DFT results

ZnMn₄Se₂Te₃ in I4̄m2 by MACE-MPA-0 (machine-learned potential) => elastic constant C44 19.59 GPa, ν (Hill average) 0.334, longitudinal acoustic velocity (polycrystalline average) 3.677 km/s, polycrystalline shear wave velocity 1.835 km/s, Debye temperature derived from elastic moduli 198.4 K
Lu₂Si₂O₇ in C2/m, P = 3 GPa by vdW-DF-cx => hole effective mass (harmonic mean over directions) 2.563 m0